Calculated properties

amorphous InGaZnO_x (In/Ga/Zn molar ratio 1/4/1), O atom (neighbours Ga at 1.80 Å (which has 4 O), Ga at 1.85 Å (4 O), In at 2.31 Å (6 O)), pristine structure from quench run 6, 1 eV line broadening, absolute energy scale set by the measured peak of ZnO by r²SCAN with half a core hole (remark: not checked against measurements; a learned potential made the glass) => peak cross-section of the O K-edge absorption (1st of 4 peaks) 0.97 Mb, peak cross-section of the O K-edge absorption (2nd of 4 peaks) 0.96 Mb, peak cross-section of the O K-edge absorption (3rd of 4 peaks) 1.08 Mb, peak cross-section of the O K-edge absorption (4th of 4 peaks) 0.68 Mb
amorphous In-Ga-Zn oxide (In:Ga:Zn = 2:1:1), O atom (neighbours In at 2.07 Å (which has 5 O), In at 2.23 Å (6 O), In at 2.27 Å (6 O), In at 2.39 Å (5 O); 2.26 Å from the defect) at an O vacancy (charge +2; the missing O was bonded to 3 In and 1 Ga; nearest metals In at 2.2 Å, In at 2.3 Å, Ga at 2.4 Å, In at 2.5 Å and In at 3.3 Å), 1 eV broadening, energy scale calibrated to ZnO's measured peak by r²SCAN with a full core hole (remark: not checked against measurements; a learned potential made the glass) => peak cross-section of the O K-edge absorption (1st of 2 peaks) 1.23 Mb, peak cross-section of the O K-edge absorption (2nd of 2 peaks) 0.69 Mb
amorphous InGaZnO4 (cooled at 270 K/ps), O atom (of a hydroxyl; neighbours Zn at 2.04 Å (which has 5 O), In at 2.22 Å (6 O); H at 0.972 Å; 0.97 Å from the defect) at interstitial H (charge +1; as a hydroxyl; nearest metals Zn at 2.5 Å, Ga at 2.6 Å, In at 2.6 Å, Zn at 2.9 Å and In at 3.1 Å), 1 eV broadening, energy scale calibrated to ZnO's measured peak by LAK with a full core hole on r²SCAN geometries (remark: not checked against measurements; a learned potential made the glass) => peak cross-section of the O K-edge absorption (1st of 2 peaks) 1.47 Mb, peak cross-section of the O K-edge absorption (2nd of 2 peaks) 0.89 Mb
amorphous ternary oxide containing indium and zinc in a mole ratio of 1 to 3, O atom (neighbours Zn at 1.94 Å (which has 4 O), Zn at 1.99 Å (4 O), Zn at 2.06 Å (4 O), Zn at 2.07 Å (4 O); 3.94 Å from the defect) at an O vacancy (charge 0; the missing O was bonded to 4 Zn; nearest metals Zn at 1.2 Å, Zn at 1.5 Å, Zn at 2.6 Å, Zn at 3.0 Å and Zn at 3.0 Å), broadened by 1 eV, energy scale aligned to the experimental peak of ZnO by r²SCAN with a full core hole (remark: not checked against measurements; a learned potential made the glass; it may ionize in a larger cell; includes a lasting rearrangement of the glass) => peak cross-section of the O K-edge absorption (1st of 3 peaks) 0.95 Mb, peak cross-section of the O K-edge absorption (2nd of 3 peaks) 0.58 Mb, peak cross-section of the O K-edge absorption (3rd of 3 peaks) 0.41 Mb